formula & space group & case & functional & result \\
\hline
tetragonal Co$_2$Cu & P4/mmm & - & PBE & average volume per atom 14 Å³ per atom \\
orthorhombic ordered Sc$_{0.5}$In$_{0.5}$N & Pmm2 & under biaxial strain of +1.5% in the (001) plane, other dimensions fixed & PBEsol & average in-plane normal stress (+ tensile, − compressive) 6.624 GPa \\